First-principles data

CuMn2BiSe4 (Cm), -1% uniaxial strain along [010] by DFT (PBEsol) (remark: doubtful: the gap is so narrow that the bands may be inverted) => conduction-band effective mass 0.76 m0
La2CaS4 (I-42d, #122), (001) in-plane biaxial strain of +2% by DFT (PBEsol) => conduction-band effective mass 0.59 m0
ZnMgO2 (P3m1, #156), biaxially strained by -3% in the (10-10) plane, cell otherwise fixed by DFT (PBEsol) => conduction-band effective mass 0.31 m0
PtSnS4 (P-3m1, #164) by AM05 => conduction-band effective mass 0.40 m0
Sn3SiO8 (P2, #3), uniaxial strain ε = +1% along [100] by DFT (PBE) => conduction-band effective mass 0.20 m0
Pb2OF2 (C2/m), on the lattice of Sn2OF2 by r2SCAN meta-GGA => conduction-band effective mass 0.53 m0
Al2AsSb (R3m, #160) by DFT (PBEsol) => conduction-band effective mass 0.10 m0
GeZr2SiO8 (Cmm2, #35) by TASK (remark: doubtful) => conduction-band effective mass 2.07 m0
ZrHfSiGeTe8, sheet, uniaxial strain of -1% parallel to the shortest primitive vector by r2SCAN meta-GGA => conduction-band effective mass 0.41 m0
TiZr2HfO8 (P-42m, #111) by DFT (PBE) (remark: doubtful) => conduction-band effective mass 1.97 m0
MoW3Se8 (Imm2, #44), (001) in-plane biaxial strain of -1% by PBE+D3(BJ) (remark: doubtful) => conduction-band effective mass 0.46 m0
GeS, sheet, same cell size and shape as GeSe by DFT-LDA => conduction-band effective mass 0.28 m0
SnSi4C5 (I-4, #82) by GFN1-xTB (tight binding) (remark: doubtful) => conduction-band effective mass 0.44 m0
GaInSc2O6 (R3, #146), uniaxial strain ε = -2% along [0001] by revPBE => conduction-band effective mass 0.40 m0
CdSbScS4 (I-4, #82) by DFT (PBEsol) => conduction-band effective mass 0.61 m0
Sc2SeTe2, sheet, uniaxial strain of -1.2% in the sheet plane, transverse to the shortest primitive vector by DFT (PBE) (remark: doubtful) => conduction-band effective mass 0.53 m0